Relaxed structures from a DFT study of Sc on Zr's site next to Ta on Zr's site in ZrO2 (P21/c)

They can include metastable forms and reference structures, such as a clean host or a free molecule. Learned potentials proposed many of the starting structures, and made any amorphous part.

A periodic cell (O96ScTaZr46), relaxed in r2SCAN:
144
Lattice="-4.2817 -10.4501 -5.2588 4.2817 -10.4501 5.2588 -11.1779 5.2251 5.2588" pbc="T T T"
Zr -3.385 -10.225 -3.74
O -4.968 -9.12 -2.737
O -4.523 -11.81 -2.538
O -4.476 -6.58 -2.512
O -2.673 -14.805 -1.821
O -7.771 -9.593 -1.839
O -2.644 -9.585 -1.812
O -2.638 -4.352 -1.806
Zr -6.048 -10.668 -1.506
Zr -6.041 -5.444 -1.529
Zr -3.821 -13.275 -1.105
Zr -8.961 -8.063 -1.105
Zr -3.816 -8.059 -1.099
O -2.092 -17.412 -0.812
O -7.246 -12.181 -0.813
O -2.101 -12.184 -0.815
O -7.235 -6.965 -0.818
O -2.09 -6.966 -0.816
O -12.411 -6.946 -0.805
O -0.217 -19.644 -0.096
O -5.39 -14.406 -0.14
O -0.252 -14.405 -0.122
O -10.544 -9.18 -0.122
O -5.396 -9.187 -0.111
O -0.242 -9.172 -0.119
O -10.536 -3.957 -0.119
O -5.33 -3.948 -0.104
O -0.289 -3.919 -0.102
O -4.913 -11.716 0.114
O -10.066 -6.5 0.116
O -4.914 -6.49 0.121
O -3.068 -13.937 0.811
O -8.21 -8.724 0.802
O -3.07 -8.707 0.822
O -13.358 -3.497 0.819
O -8.205 -3.497 0.811
O -2.972 -3.464 0.851
Zr -1.328 -18.087 1.096
Zr -6.499 -12.848 1.105
Zr -1.336 -12.843 1.105
Zr -11.65 -7.615 1.1
Zr -6.49 -7.613 1.106
Zr -1.333 -7.619 1.1
Zr -11.645 -2.389 1.101
Zr -6.489 -2.389 1.109
Ta -1.345 -2.349 1.085
Zr -4.242 -15.462 1.523
Zr 0.897 -15.456 1.521
Zr -9.411 -10.229 1.53
Zr -4.253 -10.228 1.537
Zr 0.92 -10.23 1.547
Zr -9.407 -5.006 1.526
Zr -4.243 -5.003 1.536
Zr 0.891 -4.989 1.512
Zr -4.27 0.226 1.515
O -2.518 -16.559 1.817
O -7.681 -11.33 1.818
O -2.524 -11.325 1.818
O -12.838 -6.107 1.822
O -7.68 -6.108 1.82
O -2.525 -6.095 1.81
O -2.499 -0.955 1.788
O -7.676 -0.872 1.814
O -0.719 -3.799 2.439
O -5.815 -14.334 2.505
O -0.675 -14.334 2.511
O -10.99 -9.102 2.512
O -5.829 -9.098 2.518
O -0.694 -9.1 2.512
O -10.982 -3.883 2.511
O -5.825 -3.877 2.513
O -5.82 1.343 2.507
O -5.352 -11.794 2.747
O -10.504 -6.565 2.747
O -5.341 -6.557 2.745
O -0.205 -6.551 2.742
O -10.504 -1.342 2.745
O -5.347 -1.34 2.749
O -5.346 -17.023 2.75
O -10.514 -11.781 2.754
O -0.195 -11.801 2.758
O -8.64 -14.787 3.445
O -3.486 -14.8 3.445
O -8.654 -9.564 3.438
O 1.627 -9.575 3.444
O -8.652 -4.344 3.439
O -3.503 -4.348 3.444
O -8.661 0.889 3.442
O -3.505 -9.576 3.451
Zr -6.926 -15.896 3.732
Zr -12.092 -10.669 3.731
Zr -6.933 -10.674 3.739
Zr -1.772 -10.668 3.733
Zr -1.783 -5.453 3.734
Zr -12.079 -5.443 3.736
Zr -6.928 -5.445 3.739
Zr -12.085 -0.215 3.732
Zr -6.937 -0.218 3.736
Zr 0.472 -8.071 4.146
Zr -9.865 2.413 4.148
Zr -9.861 -13.299 4.159
Zr -4.682 -13.284 4.154
Zr 0.492 -13.266 4.158
Zr -9.843 -8.054 4.16
Zr -4.7 -8.058 4.163
Zr -9.842 -2.832 4.153
Zr -4.694 -2.833 4.166
O -2.948 -12.192 4.447
O -2.962 -6.956 4.443
O -8.116 -1.733 4.443
O -8.122 -12.179 4.453
O 2.235 -12.223 4.529
O -8.119 -6.953 4.454
O -6.267 -9.186 5.148
O -1.113 -9.186 5.148
O -6.27 -3.957 5.145
O -10.945 -11.717 5.376
O -5.779 -11.722 5.375
O -0.618 -11.719 5.383
O -10.951 -6.493 5.378
O -5.791 -6.494 5.379
O -0.637 -6.493 5.381
O -5.789 -1.269 5.381
O -10.942 -1.247 5.367
O -10.976 3.882 5.468
O -9.096 -8.72 6.073
O -3.936 -8.711 6.072
O 1.223 -8.737 6.072
O -9.09 -3.485 6.07
O -3.936 -3.494 6.072
O -9.089 1.725 6.061
Zr -7.372 -7.597 6.389
Zr -2.212 -7.609 6.366
Zr -7.363 -2.392 6.374
Zr -5.13 -10.225 6.786
Zr -5.146 -5.009 6.808
O -8.553 -11.326 7.082
O -8.573 -6.127 7.091
O -3.395 -6.1 7.079
O -8.562 -0.87 7.073
O -6.712 -9.109 7.781
O -6.691 -3.861 7.771
O -6.207 -6.566 8.016
Sc -7.817 -5.416 8.967

A periodic cell (O96ScTaZr46, charge -1, net moment 1 μB), relaxed in r2SCAN:
144
Lattice="-4.2817 -10.4501 -5.2588 4.2817 -10.4501 5.2588 -11.1779 5.2251 5.2588" pbc="T T T"
Zr -3.391 -10.242 -3.751
O -4.957 -9.112 -2.74
O -4.476 -11.789 -2.501
O -4.475 -6.576 -2.514
O -2.629 -14.802 -1.809
O -7.781 -9.57 -1.816
O -2.623 -9.578 -1.811
O -2.633 -4.369 -1.807
Zr -6.053 -10.673 -1.522
Zr -6.043 -5.441 -1.531
Zr -3.808 -13.279 -1.097
Zr -8.97 -8.057 -1.104
Zr -3.812 -8.065 -1.105
O -2.078 -17.435 -0.834
O -7.246 -12.186 -0.809
O -2.065 -12.181 -0.806
O -12.393 -6.967 -0.82
O -7.237 -6.96 -0.82
O -2.075 -6.98 -0.816
O -0.239 -19.632 -0.105
O -5.385 -14.401 -0.118
O -0.243 -14.398 -0.118
O -10.545 -9.186 -0.118
O -5.393 -9.182 -0.114
O -0.211 -9.198 -0.083
O -10.544 -3.961 -0.115
O -5.392 -3.956 -0.115
O -0.241 -3.967 -0.115
O -4.914 -11.718 0.124
O -10.066 -6.496 0.116
O -4.908 -6.494 0.114
O -3.053 -13.923 0.821
O -8.218 -8.713 0.814
O -3.066 -8.717 0.817
O -13.366 -3.499 0.814
O -8.22 -3.489 0.817
O -3.064 -3.487 0.821
Zr -1.326 -18.089 1.091
Zr -6.497 -12.846 1.107
Zr -1.307 -12.808 1.11
Zr -11.652 -7.618 1.101
Zr -6.487 -7.617 1.1
Zr -1.333 -7.623 1.107
Zr -11.651 -2.393 1.099
Zr -6.49 -2.392 1.103
Zr -1.331 -2.372 1.083
Zr 0.9 -15.452 1.526
Zr -4.235 -15.448 1.522
Zr -9.411 -10.232 1.528
Zr -4.255 -10.23 1.538
Zr -9.406 -5.008 1.526
Zr -4.251 -5 1.521
Zr 0.899 -5 1.523
Zr -4.254 0.221 1.527
Ta 0.904 -10.211 1.568
O -2.512 -16.547 1.802
O -7.68 -11.325 1.815
O -2.533 -11.329 1.829
O -12.822 -6.099 1.818
O -7.676 -6.1 1.807
O -2.521 -6.098 1.809
O -7.683 -0.874 1.817
O -2.529 -0.875 1.826
O -5.823 -14.332 2.512
O -0.665 -14.313 2.511
O -10.987 -9.107 2.511
O -5.835 -9.104 2.515
O -0.708 -9.123 2.513
O -10.984 -3.882 2.522
O -5.828 -3.881 2.513
O -0.669 -3.877 2.514
O -5.831 1.345 2.515
O -5.344 -17.019 2.744
O -10.507 -11.791 2.749
O -0.165 -11.766 2.741
O -10.5 -6.569 2.748
O -5.349 -6.57 2.741
O -0.204 -6.576 2.745
O -10.503 -1.347 2.747
O -5.357 -11.795 2.753
O -5.355 -1.343 2.75
O -8.65 -14.8 3.446
O -3.496 -14.802 3.446
O -8.658 -9.577 3.441
O 1.574 -9.617 3.388
O -8.651 -4.354 3.436
O -3.502 -4.349 3.445
O -8.665 0.877 3.45
O -3.509 -9.575 3.453
Zr -6.927 -15.898 3.728
Zr -12.077 -10.671 3.735
Zr -6.935 -10.674 3.742
Zr -1.766 -10.667 3.732
Zr -12.07 -5.439 3.74
Zr -6.923 -5.449 3.733
Zr -1.771 -5.441 3.731
Zr -12.075 -0.223 3.733
Zr -6.942 -0.22 3.734
Zr 0.464 -8.067 4.143
Zr -9.873 2.422 4.149
Zr -9.867 -13.307 4.157
Zr -4.687 -13.283 4.158
Zr 0.5 -13.265 4.16
Zr -9.84 -8.054 4.162
Zr -4.698 -8.058 4.162
Zr -9.842 -2.841 4.154
Zr -4.693 -2.835 4.162
O -8.121 -12.19 4.446
O -2.962 -12.189 4.448
O -8.097 -6.977 4.43
O -2.959 -6.961 4.441
O 2.203 -12.198 4.45
O -8.119 -1.753 4.451
O -6.266 -9.187 5.147
O -1.119 -9.176 5.146
O -6.267 -3.958 5.14
O -10.942 -11.713 5.375
O -5.788 -11.722 5.38
O -0.635 -11.716 5.378
O -10.87 -6.468 5.392
O -5.778 -6.489 5.367
O -0.631 -6.485 5.374
O -10.933 -1.276 5.379
O -5.794 -1.274 5.381
O -10.907 3.932 5.398
O -9.092 -8.729 6.071
O -3.938 -8.709 6.079
O 1.218 -8.721 6.06
O -9.106 -3.536 6.078
O -3.94 -3.491 6.076
O -9.088 1.732 6.075
Zr -7.385 -7.581 6.379
Zr -2.208 -7.611 6.36
Zr -7.368 -2.404 6.373
Zr -5.134 -10.219 6.79
Zr -5.15 -5.012 6.8
O -8.619 -6.106 7.032
O -8.549 -11.331 7.074
O -3.396 -6.097 7.073
O -8.558 -0.886 7.076
O -6.712 -9.104 7.777
O -6.698 -3.866 7.769
O -6.229 -6.567 7.988
Sc -7.819 -5.439 8.958

A periodic cell (O96ScTaZr46, charge +1, net moment 1 μB), relaxed in HSEsol:
144
Lattice="-4.2413 -10.3586 -5.1965 4.2413 -10.3586 5.1965 -11.0873 5.1793 5.1965" pbc="T T T"
Ta -3.351 -10.131 -3.702
O -4.855 -9.064 -2.758
O -4.388 -11.626 -2.514
O -4.449 -6.532 -2.495
O -2.645 -9.531 -1.856
O -2.625 -14.702 -1.766
O -7.699 -9.472 -1.8
O -2.604 -4.321 -1.789
Zr -6.006 -10.58 -1.506
Zr -5.99 -5.391 -1.517
Zr -3.784 -13.156 -1.089
Zr -8.894 -7.977 -1.084
Zr -3.776 -7.976 -1.087
O -2.046 -17.349 -0.871
O -7.178 -12.081 -0.802
O -2.058 -12.093 -0.829
O -12.26 -6.927 -0.819
O -7.171 -6.897 -0.812
O -2.052 -6.931 -0.814
O -5.345 -14.282 -0.103
O -0.24 -14.291 -0.111
O -10.461 -9.095 -0.099
O -5.334 -9.095 -0.127
O -0.239 -9.121 -0.111
O -10.458 -3.922 -0.1
O -5.33 -3.917 -0.111
O -0.229 -3.903 -0.11
O -0.171 -19.511 -0.042
O -4.872 -11.618 0.1
O -9.977 -6.431 0.111
O -4.862 -6.437 0.099
O -3.047 -13.796 0.806
O -3.02 -8.653 0.787
O -8.148 -8.634 0.806
O -8.153 -3.452 0.815
O -3.023 -3.441 0.806
O -13.28 -3.529 0.855
Zr -1.325 -17.932 1.069
Zr -6.438 -12.737 1.09
Zr -1.326 -12.741 1.085
Zr -11.547 -7.559 1.073
Zr -1.319 -7.555 1.093
Zr -6.433 -7.548 1.083
Zr -11.533 -2.375 1.099
Zr -6.431 -2.373 1.087
Zr -1.315 -2.335 1.073
Zr -4.215 -15.314 1.517
Zr 0.89 -15.326 1.508
Zr 0.902 -10.198 1.472
Zr -9.325 -10.143 1.511
Zr -4.217 -10.145 1.51
Zr -9.328 -4.963 1.515
Zr -4.22 -4.952 1.501
Zr 0.889 -4.949 1.515
Zr -4.227 0.215 1.522
O -12.795 -6.004 1.745
O -2.489 -16.4 1.755
O -7.612 -11.23 1.799
O -2.484 -11.217 1.787
O -7.616 -6.042 1.794
O -2.501 -6.039 1.778
O -7.609 -0.862 1.794
O -2.505 -0.866 1.815
O -5.775 -14.204 2.498
O -0.658 -14.196 2.488
O -10.89 -9.032 2.492
O -5.776 -9.03 2.482
O -0.609 -9.019 2.518
O -10.901 -3.851 2.494
O -5.787 -3.845 2.493
O -0.667 -3.804 2.496
O -5.78 1.332 2.502
O -5.302 -16.868 2.702
O -10.415 -11.699 2.709
O -5.304 -11.691 2.709
O -0.17 -11.668 2.708
O -10.472 -6.514 2.69
O -5.306 -6.51 2.697
O -0.214 -6.483 2.709
O -10.416 -1.346 2.709
O -5.307 -1.33 2.71
O -8.586 -14.681 3.42
O -3.467 -14.674 3.4
O -8.591 -9.511 3.409
O -3.466 -9.486 3.396
O 1.71 -9.48 3.437
O -8.613 -4.336 3.439
O -3.485 -4.307 3.397
O -8.594 0.849 3.416
Zr -6.864 -15.75 3.685
Zr -11.977 -10.575 3.674
Zr -6.875 -10.587 3.69
Zr -1.76 -10.574 3.686
Zr -11.985 -5.393 3.675
Zr -6.87 -5.4 3.689
Zr -1.782 -5.371 3.68
Zr -11.973 -0.211 3.686
Zr -6.874 -0.223 3.692
Zr -9.778 -13.183 4.105
Zr -4.651 -13.166 4.113
Zr 0.496 -13.145 4.118
Zr -9.761 -7.997 4.105
Zr -4.658 -7.983 4.104
Zr 0.382 -7.91 4.14
Zr -9.767 -2.802 4.122
Zr -4.663 -2.804 4.117
Zr -9.749 2.369 4.102
O -8.059 -12.108 4.415
O -2.934 -12.083 4.388
O 2.199 -12.035 4.401
O -8.047 -6.921 4.377
O -2.928 -6.905 4.387
O -8.045 -1.751 4.396
O -6.208 -9.111 5.08
O -1.117 -9.098 5.097
O -6.224 -3.921 5.098
O -10.867 -11.631 5.3
O -5.749 -11.625 5.312
O -0.628 -11.608 5.304
O -10.852 -6.45 5.288
O -5.745 -6.435 5.295
O -0.629 -6.436 5.303
O -10.855 -1.253 5.311
O -5.745 -1.254 5.306
O -10.756 3.964 5.376
O -9.025 -8.645 5.999
O -3.919 -8.626 6.01
O 1.195 -8.645 5.976
O -3.915 -3.455 6.006
O -9.02 1.739 6.021
O -9.05 -3.433 6.087
Zr -2.213 -7.551 6.296
Zr -7.307 -7.548 6.29
Zr -7.296 -2.376 6.302
Zr -5.088 -10.144 6.704
Zr -5.098 -4.969 6.716
O -8.491 -11.249 6.996
O -8.468 -6.045 6.973
O -3.361 -6.027 6.983
O -8.467 -0.835 6.971
O -6.654 -9.046 7.683
O -6.644 -3.842 7.704
O -6.129 -6.545 7.894
Sc -7.613 -5.445 8.868

A periodic cell (O96ScTaZr46), relaxed in HSEsol:
144
Lattice="-4.2413 -10.3586 -5.1965 4.2413 -10.3586 5.1965 -11.0873 5.1793 5.1965" pbc="T T T"
Zr -3.354 -10.136 -3.693
O -4.923 -9.041 -2.696
O -4.485 -11.712 -2.521
O -4.437 -6.523 -2.491
O -2.655 -14.687 -1.791
O -7.71 -9.518 -1.81
O -2.627 -9.513 -1.783
O -2.621 -4.324 -1.776
Zr -5.995 -10.574 -1.493
Zr -5.988 -5.395 -1.515
Zr -3.789 -13.159 -1.087
Zr -8.887 -7.99 -1.088
Zr -3.785 -7.988 -1.083
O -2.067 -17.269 -0.809
O -7.178 -12.085 -0.81
O -2.076 -12.088 -0.813
O -12.298 -6.897 -0.804
O -7.167 -6.914 -0.815
O -2.065 -6.917 -0.814
O -0.215 -19.469 -0.087
O -5.343 -14.281 -0.127
O -0.249 -14.28 -0.111
O -10.454 -9.101 -0.111
O -5.35 -9.107 -0.101
O -0.239 -9.093 -0.109
O -10.446 -3.923 -0.108
O -5.286 -3.914 -0.093
O -0.289 -3.883 -0.089
O -4.872 -11.613 0.102
O -9.982 -6.442 0.105
O -4.873 -6.433 0.111
O -3.049 -13.805 0.809
O -8.148 -8.636 0.8
O -3.052 -8.621 0.819
O -13.252 -3.456 0.816
O -8.143 -3.455 0.809
O -2.955 -3.425 0.848
Zr -1.316 -17.929 1.079
Zr -6.442 -12.737 1.088
Zr -1.324 -12.732 1.088
Zr -11.55 -7.55 1.084
Zr -1.322 -7.555 1.083
Zr -6.435 -7.549 1.089
Zr -11.544 -2.37 1.084
Zr -6.433 -2.37 1.091
Ta -1.329 -2.333 1.069
Zr -4.21 -15.328 1.509
Zr 0.886 -15.322 1.507
Zr -9.334 -10.141 1.516
Zr -4.22 -10.14 1.521
Zr 0.909 -10.141 1.532
Zr -9.331 -4.964 1.511
Zr -4.21 -4.962 1.522
Zr 0.882 -4.949 1.499
Zr -4.235 0.222 1.501
O -2.492 -16.403 1.789
O -7.611 -11.219 1.789
O -2.499 -11.216 1.789
O -12.723 -6.043 1.792
O -7.61 -6.043 1.79
O -2.498 -6.032 1.782
O -7.606 -0.854 1.785
O -2.476 -0.934 1.761
O -0.715 -3.771 2.424
O -5.768 -14.207 2.485
O -0.67 -14.206 2.491
O -10.898 -9.021 2.491
O -5.781 -9.018 2.497
O -0.69 -9.02 2.49
O -10.89 -3.847 2.49
O -5.777 -3.843 2.492
O -5.772 1.332 2.487
O -5.303 -16.874 2.708
O -10.428 -11.678 2.712
O -5.309 -11.691 2.705
O -0.197 -11.699 2.715
O -10.418 -6.509 2.706
O -5.299 -6.501 2.703
O -0.205 -6.496 2.701
O -10.418 -1.331 2.704
O -5.305 -1.33 2.707
O -8.576 -14.668 3.412
O -3.466 -14.68 3.412
O -8.589 -9.491 3.405
O -3.484 -9.503 3.417
O 1.602 -9.502 3.411
O -8.588 -4.316 3.406
O -3.482 -4.32 3.41
O -8.597 0.87 3.409
Zr -6.868 -15.754 3.684
Zr -11.99 -10.574 3.684
Zr -6.875 -10.578 3.691
Zr -1.758 -10.573 3.685
Zr -11.978 -5.394 3.688
Zr -6.871 -5.396 3.69
Zr -1.768 -5.403 3.686
Zr -11.985 -0.212 3.684
Zr -6.879 -0.214 3.688
Zr -9.781 -13.179 4.112
Zr -4.648 -13.166 4.108
Zr 0.482 -13.149 4.112
Zr -9.764 -7.982 4.115
Zr -4.664 -7.986 4.118
Zr 0.463 -7.999 4.101
Zr -9.763 -2.805 4.108
Zr -4.659 -2.807 4.12
Zr -9.784 2.394 4.103
O -8.05 -12.082 4.393
O -2.921 -12.096 4.387
O -8.047 -6.904 4.393
O -2.934 -6.906 4.383
O -8.044 -1.728 4.383
O 2.217 -12.125 4.468
O -6.217 -9.106 5.096
O -1.107 -9.106 5.096
O -6.22 -3.923 5.092
O -10.856 -11.612 5.303
O -5.735 -11.618 5.303
O -0.618 -11.616 5.31
O -10.863 -6.435 5.305
O -5.746 -6.436 5.306
O -0.637 -6.436 5.308
O -5.744 -1.257 5.308
O -10.855 -1.235 5.295
O -10.886 3.854 5.39
O -9.03 -8.634 6.009
O -3.914 -8.625 6.007
O 1.201 -8.649 6.008
O -3.914 -3.453 6.008
O -9.025 -3.442 6.006
O -9.025 1.722 5.998
Zr -7.312 -7.532 6.309
Zr -2.196 -7.544 6.286
Zr -7.304 -2.373 6.294
Zr -5.093 -10.137 6.71
Zr -5.109 -4.967 6.731
O -8.48 -11.217 6.991
O -8.5 -6.063 6.997
O -3.365 -6.035 6.987
O -8.488 -0.851 6.982
O -6.66 -9.028 7.699
O -6.638 -3.825 7.687
O -6.161 -6.51 7.911
Sc -7.755 -5.367 8.858

A periodic cell (O96ScTaZr46, charge -1, net moment 1 μB), relaxed in HSEsol:
144
Lattice="-4.2413 -10.3586 -5.1965 4.2413 -10.3586 5.1965 -11.0873 5.1793 5.1965" pbc="T T T"
Zr -3.36 -10.153 -3.702
O -4.913 -9.031 -2.698
O -4.439 -11.687 -2.48
O -4.436 -6.52 -2.493
O -2.611 -14.681 -1.782
O -7.72 -9.496 -1.787
O -2.606 -9.504 -1.783
O -2.617 -4.341 -1.779
Zr -5.999 -10.578 -1.508
Zr -5.989 -5.392 -1.517
Zr -3.778 -13.162 -1.082
Zr -8.895 -7.985 -1.086
Zr -3.78 -7.993 -1.088
O -2.056 -17.291 -0.83
O -7.177 -12.089 -0.806
O -2.046 -12.084 -0.804
O -12.279 -6.916 -0.817
O -7.169 -6.909 -0.817
O -2.052 -6.928 -0.813
O -0.235 -19.458 -0.095
O -5.339 -14.276 -0.108
O -0.241 -14.272 -0.109
O -10.454 -9.106 -0.107
O -5.347 -9.102 -0.104
O -0.209 -9.117 -0.075
O -10.454 -3.926 -0.105
O -5.345 -3.922 -0.106
O -0.238 -3.933 -0.106
O -4.874 -11.615 0.114
O -9.981 -6.439 0.106
O -4.868 -6.436 0.104
O -3.033 -13.795 0.816
O -8.155 -8.627 0.811
O -3.047 -8.631 0.815
O -13.258 -3.459 0.811
O -8.156 -3.449 0.813
O -3.044 -3.448 0.819
Zr -1.314 -17.932 1.074
Zr -6.441 -12.735 1.091
Zr -1.298 -12.7 1.093
Zr -11.551 -7.552 1.085
Zr -6.432 -7.552 1.084
Zr -1.319 -7.559 1.092
Zr -11.551 -2.374 1.083
Zr -6.434 -2.373 1.085
Zr -1.319 -2.353 1.067
Zr -4.203 -15.316 1.508
Zr 0.889 -15.319 1.511
Zr -9.334 -10.145 1.514
Zr -4.222 -10.142 1.522
Zr -9.329 -4.965 1.511
Zr -4.217 -4.959 1.507
Zr 0.89 -4.958 1.508
Zr -4.221 0.218 1.513
Ta 0.889 -10.118 1.555
O -2.487 -16.393 1.775
O -7.61 -11.215 1.786
O -2.51 -11.224 1.801
O -12.708 -6.035 1.79
O -7.605 -6.036 1.778
O -2.494 -6.037 1.782
O -7.613 -0.856 1.788
O -2.504 -0.858 1.798
O -5.774 -14.205 2.491
O -0.662 -14.19 2.489
O -10.894 -9.025 2.491
O -5.787 -9.024 2.493
O -0.721 -9.037 2.502
O -10.891 -3.846 2.5
O -5.779 -3.846 2.491
O -0.665 -3.843 2.493
O -5.782 1.335 2.495
O -5.301 -16.871 2.703
O -10.42 -11.686 2.708
O -5.315 -11.693 2.711
O -0.173 -11.67 2.702
O -10.414 -6.512 2.706
O -5.306 -6.514 2.701
O -0.201 -6.516 2.703
O -10.417 -1.335 2.706
O -5.313 -1.332 2.709
O -8.582 -14.678 3.412
O -3.475 -14.682 3.411
O -8.594 -9.502 3.408
O -3.492 -9.505 3.42
O 1.55 -9.54 3.361
O -8.584 -4.324 3.399
O -3.48 -4.322 3.411
O -8.599 0.861 3.415
Zr -6.87 -15.757 3.68
Zr -11.977 -10.577 3.687
Zr -6.877 -10.578 3.694
Zr -1.753 -10.572 3.684
Zr -11.97 -5.391 3.693
Zr -6.866 -5.4 3.685
Zr -1.757 -5.393 3.682
Zr -11.974 -0.219 3.686
Zr -6.883 -0.215 3.686
Zr -9.787 -13.187 4.111
Zr -4.652 -13.165 4.112
Zr 0.49 -13.148 4.114
Zr -9.761 -7.981 4.116
Zr -4.663 -7.986 4.117
Zr 0.452 -7.995 4.098
Zr -9.761 -2.814 4.11
Zr -4.657 -2.809 4.115
Zr -9.792 2.402 4.105
O -8.05 -12.092 4.387
O -2.935 -12.093 4.389
O 2.186 -12.102 4.392
O -8.029 -6.924 4.37
O -2.932 -6.911 4.381
O -8.046 -1.743 4.388
O -6.216 -9.107 5.094
O -1.113 -9.098 5.097
O -6.215 -3.924 5.086
O -10.854 -11.609 5.302
O -5.743 -11.618 5.307
O -0.635 -11.613 5.306
O -10.798 -6.413 5.317
O -5.738 -6.432 5.296
O -0.631 -6.429 5.301
O -10.845 -1.264 5.307
O -5.749 -1.262 5.308
O -10.82 3.899 5.326
O -9.025 -8.643 6.005
O -3.916 -8.622 6.014
O 1.195 -8.634 5.997
O -9.025 -3.493 6.001
O -3.916 -3.451 6.01
O -9.021 1.727 6.01
Zr -7.326 -7.515 6.302
Zr -2.193 -7.546 6.282
Zr -7.308 -2.386 6.292
Zr -5.098 -10.132 6.713
Zr -5.111 -4.97 6.723
O -8.531 -6.043 6.944
O -8.478 -11.222 6.984
O -3.365 -6.033 6.982
O -8.483 -0.868 6.985
O -6.661 -9.023 7.693
O -6.642 -3.83 7.684
O -6.176 -6.511 7.886
Sc -7.758 -5.391 8.847
